| Compound | Symmetry | Case | Theory | Remark | Result |
|---|---|---|---|---|---|
| monoclinic ZrGeSi4N8 | Pm, No. 6 | - | GFN1-xTB (tight binding) | doubtful | reciprocal of the direction-averaged inverse hole effective mass 2.264 m0 |
| delafossite CuRhO2 | R-3m, No. 166 | uniaxial [1-100] strain of -0.8% | r²SCAN | doubtful | reciprocal of the direction-averaged inverse hole effective mass 2.110 m0 |
| Sb2SeTe2 | - | free-standing 2D crystal, +1.2% in-plane biaxial strain | GGA-PBE | - | reciprocal of the direction-averaged inverse hole effective mass 0.453 m0; energy difference ΔE with respect to the unstrained lattice 2.193 meV per atom; average in-plane stress σ2D (+ tensile, − compressive) 0.922 N/m |
| t-ZrO2 | - | uniaxial [001] strain of +0.5% | GGA-PBEsol | doubtful | reciprocal of the direction-averaged inverse hole effective mass 1.206 m0 |
| h-BN | P63/mmc, No. 194 | applied [11-20]–[1-100] shear of +0.75% | optB88-vdW | doubtful | reciprocal of the direction-averaged inverse hole effective mass 0.980 m0 |
| gamma-Si3N4 | Fd-3m | +0.75% biaxial strain in the (001) plane | r²SCAN+D3(BJ) | doubtful | reciprocal of the direction-averaged inverse hole effective mass 0.756 m0 |
| Pb2Nb2O7 | Fd-3m | -2.4% biaxial strain in the (001) plane | GGA-PBE | doubtful | reciprocal of the direction-averaged inverse hole effective mass 1.585 m0; energy difference ΔE with respect to the unstrained lattice 13.86 meV per atom |
| Pb6SSe3Te2 | Pm | - | GGA-PBEsol | doubtful | reciprocal of the direction-averaged inverse hole effective mass 0.100 m0 |
| monoclinic In2GeSiO7 | Cm, No. 8 | - | PBE+D3(BJ) | doubtful | reciprocal of the direction-averaged inverse hole effective mass 2.348 m0 |
| trigonal YGa4BN6 | P3m1, No. 156 | - | LDA | - | reciprocal of the direction-averaged inverse hole effective mass 1.143 m0 |
| monoclinic Cd2SeSO6 | Pm, No. 6 | - | GGA-PBEsol | - | reciprocal of the direction-averaged inverse hole effective mass 1.253 m0 |
| monoclinic Cs4As3Cl3 | Cm, No. 8 | - | LAK | doubtful | reciprocal of the direction-averaged inverse hole effective mass 6.115 m0 |